How well do first-principles methods describe TbTlS2 (R-3m)?

### Lattice constant c
| source | value | notes |
|---|---|---|
| DFT-PBEsol | 22.07 Å | calculated |
| experiment | 22.37 Å | alpha-NaFeO2 type |

### Lattice constant a
| source | value | notes |
|---|---|---|
| DFT-PBEsol | 3.97 Å | calculated |
| experiment | 4.07 Å | alpha-NaFeO2 type |